{"formula": "atomic sulfur incorporated interstitially just below the (101̄0)-oriented Ru surface", "case": "1.4 S atoms/nm², most stable site 2.15 to 4.3 Å deep", "xc": "rev-vdW-DF2", "remark": "metastable, as a structure with a displaced host atom lies lower", "signed vertical distance of S above the clean slab's top atoms [Å]": -3.57, "S–Ru nearest-neighbour distance [Å]": 2.10, "AIM atomic charge q_S [e]": -0.40}
{"formula": "S in place of one Ru atom 4.2 Å below the Al/Ru-terminated RuAl(110) surface", "xc": "rev-vdW-DF2", "signed vertical distance of S above the clean slab's top atoms [Å]": -3.69, "distance of S from the ideal lattice position [Å]": 0.66, "S–Al nearest-neighbour distance [Å]": 2.35, "S–Ru nearest-neighbour distance [Å]": 2.52, "AIM atomic charge q_S [e]": -1.10, "maximum host-atom displacement Δr_max [Å]": 0.43}
{"formula": "one S atom filling a single Ni vacancy 0.1 Å beneath the Ni/Si-terminated (010) facet of NiSi", "case": "axes b < a < c, S relaxes off the site", "xc": "rev-vdW-DF2", "remark": "metastable, as the impurity lies lower away from the site", "signed vertical distance of S above the clean slab's top atoms [Å]": 0.84, "distance of S from the ideal lattice position [Å]": 2.02, "S–Si nearest-neighbour distance [Å]": 2.20, "S–Ni nearest-neighbour distance [Å]": 2.49, "AIM atomic charge q_S [e]": -1.09, "maximum host-atom displacement Δr_max [Å]": 0.56}
{"formula": "S in place of one Ti atom 5.1 Å below the Si/Ti-terminated Ti5Si3(0001) surface", "case": "S relaxes off the site", "xc": "rev-vdW-DF2", "signed vertical distance of S above the clean slab's top atoms [Å]": -3.92, "distance of S from the ideal lattice position [Å]": 2.02, "S–Ti nearest-neighbour distance [Å]": 2.35, "AIM atomic charge q_S [e]": -1.26, "maximum host-atom displacement Δr_max [Å]": 0.27}
{"formula": "one sulfur atom incorporated substitutionally on the silicon sublattice of tetragonal MoSi₂ at 2.3 Å below the Mo/Si-terminated (110) surface", "xc": "rev-vdW-DF2", "signed vertical distance of S above the clean slab's top atoms [Å]": -2.25, "distance of S from the ideal lattice position [Å]": 0.06, "S–Mo nearest-neighbour distance [Å]": 2.38, "S–Si nearest-neighbour distance [Å]": 2.65, "AIM atomic charge q_S [e]": -0.82, "maximum host-atom displacement Δr_max [Å]": 0.16}